When the reaction SiH2(NEt2)2 → SiH2(NEt2)2* (between the inhibitors; SiH2(NEt2)2 = bis(diethylamino)silane) at a full inhibitor layer of (dimethylamino)trimethylsilane (bound by SiMe3(NMe2) → SiC5H14N* + ½ H2; 1.9 per nm²) on clean Ru(0001) (slab cell with a surface area of 1.57 nm²) is calculated with r2SCAN+rVV10 (remark: not checked against measurements; the inhibitors move aside, over an unknown barrier; the top may be a constrained point on the way into the layer), the ΔETS (vs. separated reactants) is 0.07 eV and the Ea from the adsorbed state is 0.61 eV.

We ran r2SCAN+rVV10 on r2SCAN geometries on one impact of a neutral 35 eV Ar atom on fluorinated monoclinic HfO2(-111), with 18.3 F per nm² (incident along the normal, on a line that passes 1.14 Å from F 1.0 Å above the top and 1.30 Å from Hf 0.5 Å below the top, slab at 0 K, at the moment of the greatest force on the projectile) (remark: not checked against measurements; one trajectory, not a mean) and found that its potential energy with respect to the substrate at rest and the projectile at infinite separation is 7.10 eV.

When an Al atom (bonded to O and 2 C, and to Si of the surface) of intact adsorbed AlMe2(OiPr) on bare Si(100), with buckled dimers (p(2×2)) (coverage 0.85 per nm²) is calculated with PBEsol ΔSCF on r2SCAN+rVV10 geometries (remark: not checked against measurements; at best metastable, as a reacted form is lower), the Al 2p3/2 XPS chemical shift with respect to Al bound to O and 2 C in gas-phase dimethylaluminium isopropoxide is -1.64 eV.

When a 2-atom Rh cluster on bare AlN(10-10) (lowest form found, unreacted with the surface) is calculated with rev-vdW-DF2 (remark: the same calculation in r2SCAN+rVV10 missed its lab check), the Eb/n relative to isolated adatoms (positive = attractive) is 0.60 eV, the single-atom removal energy, referenced to an isolated adatom on the surface is 1.20 eV, the formation energy per atom relative to the bulk metal is 1.84 eV and the cluster binding energy per atom with respect to atoms in vacuum (> 0 if bound) is 4.27 eV.

We ran r2SCAN on HSE06 geometries on a C–O defect pair (C_{N}–Oᵢ) in β-Si₃N₄ (charge 0, spin 1/2, on the N site with 3 Si at a mean 1.74 Å, about Cs symmetry, nucleus: N with 3 Si at 1.73 to 1.75 Å, 3.38 Å from the atom with the most spin, mean of 2 alike) (remark: in a test radical the isotropic part was over 25% off the all-electron value) and found that its isotropic part of the nitrogen-14 hyperfine tensor is 5.99 MHz and its ¹⁴N anisotropic hyperfine constant b (A∥ = a + 2b) is 1.07 MHz.

When the reaction AlCpI* → Al(Cp)* + I* on Al/Rh-terminated RhAl(110) is calculated with optB88-vdW//rev-vdW-DF2 (remark: the same calculation in rev-vdW-DF2 missed its lab check; the barrier may be far too high, as the path may not begin at the reactant's lowest pose), the activation energy from the adsorbed reactant is 0.30 eV.

We ran LAK on r2SCAN geometries on an O atom (bonded to 2 In, 1 Ga and 1 Zn at 1.93 to 2.26 Å) in amorphous In-Ga-Zn oxide (In:Ga:Zn = 4:1:1) (defect-free, quenched sample 3) (remark: such values missed their lab check; a learned potential made the glass) and found that its ¹⁷O quadrupole coupling constant (C_Q) is 2.84 MHz.

We ran DFT-HSE06 on a C dopant on an O site (CO) in monoclinic ZrO₂ (charge +1, spin 1/2, on the O site with 3 Zr at a mean 2.09 Å, about C1 symmetry, nucleus: O with 4 Zr at 2.12 to 2.30 Å, 2.6 Å from the atom with the most spin) (remark: this charge is never the stable one; the sign means little, as η is near 1) and found that its ¹⁷O quadrupole coupling constant is 1.01 MHz and its ηQ is 0.98.

When an O atom (in CO; bonded to C) of reacted tricarbonyl(2,3-dimethylbutadiene)ruthenium (split into C8H10O2Ru (on Mo and O) and CO (on Mo)) on Mo(110)-(2×1)-O (θ = 1/2, 3-fold hollow sites) (surface coverage 0.89 nm⁻²) is calculated with PBEsol ΔSCF on r2SCAN+rVV10 geometries (remark: not checked against measurements; other products may be lower), the O 1s CLS after adding the surface's pre-adsorption work function (ref. O bonded to C in Ru(dmbd)(CO)₃ gas) is -2.61 eV.

We ran DFT-r2SCAN on interstitial F in loosely packed, low-density amorphous InGaZnO₄ (5.53 g/cm³) (defect charge -1, fluoride anion with Zn–F and In–F bonds of 2.02 and 2.31 Å, respectively) (remark: a learned potential made the glass) and found that its highest defect-mode frequency in the harmonic, fixed-host approximation is 344 cm⁻¹ and its AIM charge q(F) of that atom is -0.81 e.

When the reaction SiH3Cl → SiH3* + Cl* (opening one of the surface's Si-O bonds) on dried non-crystalline SiO₂ featuring exposed, strained Si sites and free OH groups at an areal density of 1.4 nm⁻² (slab cell with a surface area of 1.45 nm²) is calculated with ωB97M-V//r2SCAN+rVV10 (remark: not checked against measurements; one patch of a glass that a learned potential made; the slab has a lower form), the reaction energy with the products still adsorbed, referenced to the separated reactants is -1.41 eV.

When rocksalt-structured AlN with 12.5% of its cation sites taken by Mg and 4.17% by Mo (zero stress, one Al₄₀Mg₆Mo₂N₄₈ special quasirandom structure (SQS)) is calculated with r2SCAN+rVV10, the average Bader charge of Al is 2.54 e, the average Bader charge of Mg is 1.72 e, the average Bader charge of Mo is 2.39 e and the average Bader charge of N is -2.43 e.

When a two-atom system of uncharged Ti and Te in free space (lowest-energy state found, classical scattering from the repulsive branch, as a function of c.m. collision energy) is calculated with scalar-relativistic CCSD(T) (remark: not checked against measurements; less sure, as one determinant describes the pair poorly), the momentum transfer cross-section σmt at a collision energy of 100 eV is 4.78 Å², the momentum transfer cross-section σmt at a collision energy of 300 eV is 2.89 Å², the momentum transfer cross-section σmt at a collision energy of 1000 eV is 1.47 Å² and the momentum transfer cross-section σmt at a collision energy of 3000 eV is 0.751 Å².

We ran r2SCAN+rVV10 on the band of the rock of CH3 bonded to N (the highest in wavenumber of 3 such; one mode per cell) at the reacting site after the step Ge-H* + SiMe3(NMe2) → Ge-NMe2* + SiHMe3 on Ge(100)-(2×1), with one H on each dimer atom (1.3 nm² cell) (remark: the product may have lower forms) and found that its harmonic frequency ω is 1252 cm⁻¹.

When gaseous SiF3Br (name: bromotrifluorosilane) is calculated with r2SCAN-D4//ωB97X-D3(BJ) (remark: not checked against measurements), the adiabatic electron affinity is 0.54 eV and the vertical detachment energy (VDE) of the anion is 2.79 eV.

We ran HSE06 on r2SCAN geometries on an O atom (bonded to 1 Ga and 2 Zn at 1.85 to 1.97 Å) in amorphous In-Ga-Zn oxide (In:Ga:Zn = 1:2:1) (defect-free, quenched sample 3) (remark: such values missed their lab check; a learned potential made the glass) and found that its ¹⁷O quadrupole coupling constant (C_Q) is 5.30 MHz.

We ran rev-vdW-DF2 on TiBr2 adsorbed on Al-terminated Al3Ti(110) (remark: this method missed its lab check) and found that its ΔEf (vs. Ti(s), HBr(g), H₂(g)) is -3.73 eV.

When an O atom (neighbours In at 2.14 Å (which has 6 O), In at 2.16 Å (6 O), In at 2.17 Å (6 O); 3.02 Å from the defect) at interstitial H (charge -1; as H on metal; nearest metals Zn at 1.7 Å, In at 1.8 Å, In at 3.1 Å, Zn at 3.1 Å and In at 3.3 Å) in amorphous InZnO_x (In/Zn = 1/1) is calculated with LAK ΔSCF on r2SCAN geometries (remark: not checked against measurements; a learned potential made the glass; usually not the lowest form at this charge; includes a lasting rearrangement of the glass; without the cell's charged background, about 0.2 eV higher per unit of positive charge), the ΔEB(O 1s) with respect to the pristine-film O average is -0.82 eV.

When PbNb₃S₆ [P6₃/mcm] (r2SCAN-relaxed structure) is calculated with LAK + Boltzmann transport with a constant mean free path (remark: not checked against measurements), the relative resistivity change in a transverse magnetic field (orbital effect, averaged over three axes, B times mean free path of 100 T nm) is 0.84 %, the relative resistivity change in a transverse magnetic field (orbital effect, averaged over three axes, B times mean free path of 1000 T nm) is 29 %, the relative resistivity change from orbital motion in a longitudinal magnetic field, averaged over three axes at Bℓ = 100 T nm is 0.14 % and the relative resistivity change from orbital motion in a longitudinal magnetic field, averaged over three axes at Bℓ = 1000 T nm is 0.74 %.

We ran transition-state theory on rev-vdW-DF2//r2SCAN+rVV10 on the reaction [C4H12NSi]* + Mo(cht)(CO)3 → [C4H12NSi]Mo(cht)(CO)2* + CO (Mo(cht)(CO)3 = tricarbonyl(cycloheptatriene)molybdenum) at a full inhibitor layer of bis(dimethylamino)dimethylsilane (bound by SiMe2(NMe2)2 + H* → SiC4H12N* + C2H7N; 1.8 per nm²) on amorphous Al2O3 with 7.2 OH per nm² (1.11 nm² cell, gas at 10 Pa) (remark: not checked against measurements; a spectator ligand has slipped on or left its metal; an unconfirmed saddle; one patch of a glass that a learned potential made; the slab has a lower form; with estimated vibrations) and found that its log10 of the net rate per site in s⁻¹ at 150 °C, ignoring competing reactions is -18.3, its log10 of the net rate per site in s⁻¹ at 250 °C, ignoring competing reactions is -15.3 and its log10 of the net rate per site in s⁻¹ at 350 °C, ignoring competing reactions is -13.1.

We ran ωB97M-V//PBE0-D3(BJ) on the gas-phase reaction Ga(NEt2)3 → Ga(NHEt)(NEt2)2 + C2H4 (remark: not checked against measurements) and found that its enthalpy of reaction at 298 K is 75.5 kJ mol⁻¹, its G(products) − G(reactants) at 298 K and 1 bar is 25 kJ mol⁻¹, its G(products) − G(reactants) at 500 K and 1 bar is -11 kJ mol⁻¹ and its G(products) − G(reactants) at 700 K and 1 bar is -46 kJ mol⁻¹.

We ran HISS on F on O's site in amorphous In-Ga-Zn oxide (In:Ga:Zn = 4:2:3) (at an O site originally bonded to Ga at 1.85 Å, In at 2.09 Å, In at 2.14 Å, Fermi level at the conduction band minimum, against ½F2 and ½O2) (remark: a learned potential made the glass; not checked against measurements; one site in one model) and found that its E_form, charge state +1 is -0.67 eV and its E_form, charge state -1 is -0.03 eV.

When an O vacancy near the interface of HfO2/SiO2 on Si(110) (4.8 Å into the amorphous HfO2 from interface 2, the first interface of SiO2 with HfO2, at a site bonded to 3 Hf) is calculated with HISS (remark: one site in one model; not converged with the cell's size; a lower structure may be missing; the same calculation in HSE06 missed its lab check), the thermodynamic charge-state transition energy (+2/+1) from the top of the silicon valence band is 1.03 eV.

We ran DFT-r2SCAN on C substituting for As at the (110) antiphase boundary in AlAs [F4̄3m] (after in-plane rigid-body translation from the ideal configuration, in the -1 charge state) (remark: not checked against measurements; the reference site may not be converged) and found that its ΔE_seg (site adjacent to the fault plane, nearest position, negative = segregation favored) is 0.360 eV and its segregation energy at the lowest-energy site near the fault (negative = bound) is -0.138 eV.

When Y on Zr's site next to interstitial H in HfZrO4 [Pc] (polar orthorhombic phase, Hf and Zr in alternate (001) planes, charge -2, C1 symmetry, local vibrational mode: the highest of 3) is calculated with DFT-r2SCAN, the Δω_harm (H→D at the defect) is -415.1 cm⁻¹ and the ν(H)/ν(D) (harmonic, H → D at the defect) is 1.397.

We ran r2SCAN ΔSCF on HSE06 geometries on a Si atom (bonded to 2 Si at 2.31 to 2.38 Å and 2 Ge at 2.37 to 2.41 Å; 1.8 Å into the Si0.5Ge0.5 from the Si0.5Ge0.5/SiO2 interface at the channel's lower face) in a stack of HfO2/SiO2 on Si0.5Ge0.5(001) strained to Si (remark: atoms' shifts narrowly missed their lab check; one small model of the interface; the alloy is an ordered stand-in; the frozen core made Si's shifts 12% too large in test molecules) and found that its Si 2p XPS peak shift toward higher binding energy from the average position inside the Si₀.₅Ge₀.₅ is -0.24 eV.

We ran DFT-r2SCAN on a-In-Ga-Zn-O (In:Ga:Zn = 1:1:4) containing an Cl_i defect (Fermi energy at EC, chemical potential set by ½Cl₂) (remark: a learned potential made the glass; not checked against measurements) and found that its standard deviation of the formation energy over sites, charge state -1 is 0.29 eV.

When the reaction CCHCHCCHCO* → CHCCHCHC* + CO* on Ir(111) is calculated with r2SCAN+rVV10//rev-vdW-DF2 (remark: the same calculation in rev-vdW-DF2 missed its lab check), the activation energy from the adsorbed reactant is 0.56 eV.

When W_Ga + H near the interface of amorphous Al₂O₃ on amorphous InGaZnO₄ (d_int = 0.5 Å (in a-InGaZnO₄, from interface #1)) is calculated with DFT-r2SCAN (remark: one site in one model; one charge is only metastable; the passivant doesn't stay bonded at the defect; includes a wider rearrangement of the stack; the same calculation in HSE06 missed its lab check), the thermodynamic transition level ε(+4/+3) relative to the valence band maximum of amorphous InGaZnO₄ is 3.01 eV.

When the step NiCl* + H* → Ni* + HCl* on the Al/Ni-terminated NiAl(110) surface is calculated with harmonic transition-state theory on r2SCAN+rVV10//rev-vdW-DF2 (remark: the same calculation in rev-vdW-DF2 missed its lab check on barriers; only an estimate, as no saddle converged), the log10 of the forward reaction rate per site in s⁻¹ at unit coverages and 200 °C is -4.8, the log10 of the forward reaction rate per site in s⁻¹ at unit coverages and 300 °C is -1.3, the log10 of the forward reaction rate per site in s⁻¹ at unit coverages and 400 °C is 1.1 and the log10 of the backward rate constant in site⁻¹ s⁻¹ at 300 °C and unit coverages is 13.1.

We ran detailed balance with unit sticking on rev-vdW-DF2 on Ti(C₆H₆)₂ on Al-terminated gamma-TiAl(110) (remark: this method missed its lab check on binding energies) and found that its log10 of the rate constant for desorption in s⁻¹ at 200 °C is 9.6, its log10 of the rate constant for desorption in s⁻¹ at 300 °C is 10.8 and its log10 of the rate constant for desorption in s⁻¹ at 400 °C is 11.5.

When a N–N defect pair (N_{C}–Nᵢ) in 4H-SiC [P6₃mc] (4H polytype, charge +1, spin 1/2, on the quasi-cubic site of C, about Cs symmetry, nucleus: Si with 2 N at 1.67 to 1.85 Å and 2 C at 1.86 Å, 2.45 Å from the atom with the most spin) is calculated with PBEsol on HSE06 geometries, the spin density integrated over the atom's Voronoi cell is 0.033 electrons.